[HSE06@PBE] zinc-blende AlAs (space group F-43m), neutral As_Al center, 54-atom supercell: calculated widest gap near the Fermi level = 0.576 eV, calculated gap between filled and empty levels = 0.576 eV [expt.: undoped AlAs (zincblende, F-43m): band gap = 2.15 eV (300 K, indirect)]
[HSE06@PBE] baddeleyite (ZrO2), (001) surface, 10.4 Å thick film: ionization potential = 8.25 eV
[PBEsol] TaW (010) surface (space group Cmmm), 13.9 Å thick film: density of states within about 0.2 eV of the Fermi level = 0.859 states/eV per atom
[LDA] ScAgGe, (10-10) film, about 8 Å thick (on the ordered crystal's own axes), with Au for the outermost Ag: work function = 4.29 eV